Computed values

Formula  Space group  Case  Theory  Remark  Result
amorphous Ga2O3  -  O atom (neighbours Ga at 1.86 Å (which has 4 O), Ga at 1.87 Å (5 O), Ga at 1.93 Å (5 O)), defect-free, quenched sample 4, 1 eV broadening, energy scale calibrated to ZnO's measured peak  r²SCAN with half a core hole  such values missed their lab check; a learned potential made the glass  onset energy of the oxygen K-edge NEXAFS spectrum at the 0.25 Mb level 532.97 eV; intensity-weighted mean energy of the O K-edge absorption (528–548 eV) 539.35 eV; energy of the 1st of 2 peaks in the oxygen K-edge X-ray absorption spectrum 534.7 eV; O K-edge absorption peak energy (2nd of 2 peaks) 541.0 eV
an isolated pair of neutral P and Cd atoms  -  lowest electronic state found, relative to the separate atoms  scalar-relativistic MP2  not checked against measurements  interaction energy at a separation of 0.7 Å 475.4 eV; interaction energy at a separation of 0.8 Å 290.0 eV; interaction energy at a separation of 0.9 Å 176.3 eV; interaction energy at a separation of 1 Å 109.6 eV; interaction energy at a separation of 1.1 Å 69.76 eV; interaction energy at a separation of 1.2 Å 45.48 eV
perovskite SrTiO3:Si (1 Si_Ti per 8 f.u.)  -  stress-free R-3 reference state, axes a_pc ≤ b_pc ≤ c_pc, monodomain at 0 K, fixed-strain boundary conditions  DFT-LDA  the same calculation in r2SCAN+rVV10 missed its lab check; functionals disagree over twofold along one direction; omits the quantum motion that keeps real SrTiO3 non-polar  orientationally averaged static dielectric constant 201; static relative permittivity along the a axis 201; static dielectric constant along b 201; static dielectric constant along c 201
periodic stack of TiO2 and ZrO2 (101) layers sharing one rutile lattice  -  2 then 1 cation planes per repeat, cell relaxed to zero stress and then held fixed, P21/c symmetry, axes referred to ideal rutile, one domain, 0 K  DFT-LDA  the same calculation in r2SCAN+rVV10 missed its lab check; the rutile cell can't hold a distortion that may lower it; undoped rutile TiO2 comes out much too soft  secant permittivity along the layer normal between ±1 MV/cm 94.9; induced polarization perpendicular to the layers at E = 1 MV/cm 8.31 μC/cm2; stored energy density ∫E dP from 0 to 1 MV/cm normal to the layers 4.12 J/cm³
intermediate of the gas-phase silylation Ir(acac)(CO)2 + SiH4 → Ir(SiH3)(CO)2 + Hacac  -  singlet, whose only reacting bonds are the old Ir-O and the new Ir-Si; Hacac: acetylacetone (enol), acac: acetylacetonate  PW6B95-D3(BJ)//ωB97X-D3(BJ)  not checked against measurements  enthalpy relative to the separated reactants at 298 K -16.8 kJ mol⁻¹
Al at the Ta-terminated Cu(111)/B1-TaN(111) coincidence interface  -  substitutional on Cu (1.1 Å from the interface plane, one solute per 0.72 nm²), 13:9 commensurate cells, misorientation 13.9°, TaN strains -2.3% and -2.3%  r²SCAN  not checked against measurements; an idealized interface, with no sites tried inside the TaN; the partner has distorted  segregation energy ΔE_seg from a bulk Cu substitutional site (negative if bound) -0.13 eV
(100)-oriented Ge slab with a 2×1 reconstruction and every dimer atom singly terminated by Cl  -  recoil ejection of Cl from the surface, outermost Cl atom with 1 Cl-Ge bond to the surface, recoil along the outward surface normal, 1.28 nm² cell, 0 K  r²SCAN molecular dynamics  this method missed its lab check on differences between elements' cohesive energies  recoil energy threshold 3.98 eV; threshold recoil energy / frozen-atom removal energy 1.13
h-BN  P63/mmc  Ru on B's site  DD-RSH-CAM  less sure for a partly filled d or f shell  trap level E_t − E_v (+/0) 2.39 eV; trap depth E_c − E_t (+/0) 4.34 eV; trap level E_t − E_v (0/−) 4.26 eV; trap depth E_c − E_t (0/−) 2.47 eV
copper dialuminide  I4/mcm  randomly distributed O interstitials, mean over directions with stationary atoms, 2.9 defects for every 100 sites of the host lattice  PBEsol + Kubo-Greenwood  not checked against measurements  residual (zero-temperature) resistivity 21.6 μΩ·cm; residual electrical resistivity normalized by defect concentration 7.6 μΩ cm per % of sites
gaseous CuI2  -  name: copper diiodide  CCSD(T)//ωB97X-D3(BJ)  includes a large, rough spin-orbit shift  first vertical ionization energy 8.67 eV
gas-phase dissociative electron attachment e⁻ + SiCl2(SMe) → SiCl(SMe)⁻ + Cl  -  -  r²SCAN-D4//ωB97X-D3(BJ)  not checked against measurements  thermodynamic threshold energy at 0 K 2.05 eV
Mg-Ta co-doped wurtzite AlN with 16.7% Mg and 8.33% Ta on the cation sites  -  fully relaxed, single Al36Mg8Ta4N48 SQS  r²SCAN+rVV10  -  average effective coordination number of N 3.9; average bond distance of N to its bonded neighbors 1.917 angstrom
wz-AlN with a cation-site La concentration of 33.3%  -  film orientation (0001), +2% biaxial strain, Al32La16N48 simulation cell, one quasi-random structure  r²SCAN+rVV10  -  average effective coordination number of Al 3.9; average bond distance of Al to its bonded neighbors 1.942 angstrom; average effective coordination number of La 4.1; average bond distance of La to its bonded neighbors 2.388 angstrom; average effective coordination number of N 3.0; average bond distance of N to its bonded neighbors 1.968 angstrom
scission of SiCl2F2* into SiCl2F* and F* on the (011) face of IrSi terminated by Si (axes b < a < c)  -  -  harmonic transition-state theory on optB88-vdW//rev-vdW-DF2  the same calculation in rev-vdW-DF2 missed its lab check on barriers; further bonds break past the saddle  lg(k_fwd/s⁻¹) at 200 °C 3.1; lg(k_fwd/s⁻¹) at 300 °C 4.6; lg(k_fwd/s⁻¹) at 400 °C 5.8; log10 of the reverse reaction rate per site in s⁻¹ at unit coverages and 300 °C -6.5; log10 of the reaction probability per gas-surface collision at 300 °C -7.6
Hf adatom on free-standing single-layer 1H-MoS2 with a 21.8° tilt boundary of 5- and 7-fold rings containing Mo-Mo bonds  -  -  r²SCAN+rVV10  this method missed its lab check  binding energy at the global-minimum site with respect to the free atom, positive if bound 6.99 eV; energy at the top of the pass-through barrier, relative to the atom far from the sheet -5.44 eV; most favorable site energy measured from bulk hafnium -0.31 eV; energy at the through-sheet saddle point with respect to bulk hafnium 1.25 eV; energy at the most stable site relative to an adatom on the pristine sheet -4.20 eV; relative energy of the pass-through transition state (zero: adatom on pristine sheet) -2.64 eV
gaseous Ta(NEt2)2  -  name: bis(diethylamido)tantalum  ωB97X-D3(BJ)  -  Ta partial atomic charge (Hirshfeld) 0.16 e; Hirshfeld charge on each diethylamido ligand -0.08 e; spin population (Hirshfeld) of the tantalum atom 0.96; Hirshfeld spin population on each diethylamido ligand 0.02
SiO2 on diamond(111)  -  O atom (bonded to 1 C at 1.41 Å and 1 Si at 1.61 Å with an angle of 115°; 0.7 Å into the amorphous SiO2 from the interface) in a stack  PBEsol ΔSCF on HSE06 geometries  atoms' shifts narrowly missed their lab check; one small model of the interface  O 1s core-electron binding energy shift (ΔCEBE), with the a-SiO2 interior average set to zero -1.35 eV; ΔE_B(O 1s, initial state) relative to the amorphous SiO2 interior mean -0.85 eV; final-state screening component of the O 1s XPS shift from the mean line in the bulk-like region of the amorphous SiO2 -0.50 eV
amorphous oxide with a metal composition of In:Ga:Zn = 2:1:1  -  O atom (bonded to 2 In and 1 Ga; 2.92 Å from the defect) at interstitial H (charge -1; as H on metal; nearest metals Ga at 1.8 Å, In at 2.1 Å, Zn at 2.6 Å, Zn at 2.7 Å and In at 3.0 Å)  HSE06 on r²SCAN geometries  such values missed their lab check; a learned potential made the glass; usually not the lowest form at this charge  nuclear quadrupole coupling constant C_Q of ¹⁷O 4.17 MHz
ruthenium  P63/mmc  substitutional Rh solute on the Ru site at the (0001) growth fault (I1)  r²SCAN  -  QTAIM charge of Rh in the site adjacent to the fault plane -0.23 e; shortest interatomic distance from Rh at the site adjacent to the fault plane (closest site) 2.678 angstrom; Bader charge of Rh far from the fault -0.22 e; Rh nearest-neighbour distance far from the fault plane 2.648 angstrom; relaxation volume far from the fault 0.2 Å^3
β-Si3N4(0001) with 6.0 NH2 and 6.0 NH per nm²  -  etch step (*N)2(*NH)Si(OH) + H2O(g) → (*N)2Si(OH)2···*NH2 (H2O adding across the Si-N back bond (to *NH), with a neighbouring group of the surface as the proton's relay), 1.50 nm² cell  RPBE//r²SCAN+rVV10  r2SCAN+rVV10 missed its lab check on barriers  activation energy from the adsorbed state 2.45 eV; energy of the transition state with respect to the infinitely separated reactants 2.20 eV; reverse barrier height 0.47 eV
one Li atom on free-standing monolayer 1H-WS2 with two S vacancies, one in each face and as close as they can be  -  -  r²SCAN+rVV10  not checked against measurements; the path crosses beside the opening  through-sheet diffusion barrier from where the atom lands 5.10 eV
am-Ta2O5 with a surface OH concentration of 4.7 per nm²  -  surface O atom (bonded to H and Ta, and to Hf of the adsorbate; 0.9 Å below the adsorbate-free surface's top heavy atom; one of 2 alike) beside the adsorbed product of the step O-HfCl3* + H2O → O-HfCl2(OH)* + HCl (earlier: HfCl4 binds at O-H and loses Cl as HCl), coverage = 0.79/nm2  r²SCAN ΔSCF on r²SCAN+rVV10 geometries  its lab check passed, but had no case like this; one small patch, and a learned potential made the glass; the surface is metastable, as it has a lower form; the product may have lower forms  O 1s binding energy (referenced to the vacuum level of the adsorbate-free surface, calibrated to one measured line) 536.70 eV; XPS chemical shift of O 1s from the substrate component 1.47 eV; initial-state contribution to the O 1s core-level shift relative to the substrate peak 0.35 eV; O 1s final-state shift vs. the substrate line 1.12 eV
aqueous cleavage of the Ge-O bond of GeH(GeH3)2-OH (a cluster model of germanium) by HF with H3O⁺  -  1 M pre-complexed etchant, +3 explicit H2O, associative route  ωB97M-V/SMD//B3LYP-D4  this method missed its lab check; no saddle was found, so a constrained structure stands in for it  relative electronic energy of TS2 (Ge-O scission, separated reactants as zero) -50.8 kJ mol⁻¹
nickel monoaluminide  Pm-3m  anti-site disordering, long-range order parameter S = 0.91, with 1 fully ordered and 0 fully disordered, static lattice, directionally averaged  r²SCAN + Kubo-Greenwood on PBEsol geometries  not checked against measurements  residual (zero-temperature) resistivity 16.3 μΩ·cm